With HSE06 hybrid DFT, we obtain for AlGa3GeO8 (space group No. 8) (remark: doubtful: it includes the strain energy of another functional's geometry) an energy relative to the composition-weighted average of Ga4GeO8 and Al4GeO8 in their C2/m forms of -1.274 meV atom⁻¹.